HfCoSi (space group Pnma), neutral Si-on-Hf antisite, 24-atom cell, from the pure elements by SevenNet-l3i5 (machine-learned potential) => formation energy 2.23 eV
Co2RhTi (space group P4/mmm), Ti_Rh^{0} center, supercell size: 32 atoms, reference: pure elements by HSE06 (remark: doubtful: it includes the strain energy of another functional's geometry) => formation energy 0.42 eV
LaRh6Se8 (space group R-3), neutral Se vacancy (3-fold site), 30-atom cell, from the pure elements by r2SCAN => formation energy 2.19 eV
VB2F8 (space group C2/m), neutral Li interstitial, 33-atom cell, from the pure elements by HSE06+D3(BJ) (remark: doubtful: it includes the strain energy of another functional's geometry) => formation energy 0.22 eV
CrCo2Zn2 (space group I4/mmm), neutral Cr-on-Zn antisite, 25-atom cell, from the pure elements by vdW-DF-cx (remark: doubtful: it includes the strain energy of another functional's geometry) => formation energy 1.17 eV
alpha-BiClO3Se, O_i^{0} center, supercell size: 24 atoms, reference: pure elements by r2SCAN+D3(BJ)-ATM => formation energy 0.68 eV
La9MgSn2 (space group P4/mmm), La_i^{0} center, supercell size: 24 atoms, reference: pure elements by r2SCAN+SOC (remark: doubtful: it includes the strain energy of another functional's geometry) => formation energy 1.66 eV
Hf5N6Y (space group C2/m), V_N^{0} center (site 2 of 2), supercell size: 36 atoms, reference: pure elements by PBEsol (remark: doubtful) => formation energy 3.54 eV